Computed values

crystal; symmetry; functional; result
PdAg3Co10; No. 6; DFT-PBE; "average distance between Pd and its 12 nearest neighbours 2.676 angstrom; average distance between Ag and its 12 nearest neighbours 2.708 angstrom"
Pt6LiPd3; Pm; DFT-PBEsol; "average distance between Pd and its 12 nearest neighbours 2.738 angstrom; average distance between Li and its 12 nearest neighbours 2.712 angstrom"